Computed values

formula & space group & case & functional & electron effective mass m* [mₑ] \\
\hline
Mg$_{2}$AgGaSe$_{4}$ & I$\bar{4}$2m & - & HSE & 0.17 \\
alpha-MgCl$_{2}$ & R$\bar{3}$m & atomically thin sheet, 1 layer & HSE06+D3 & 0.40 \\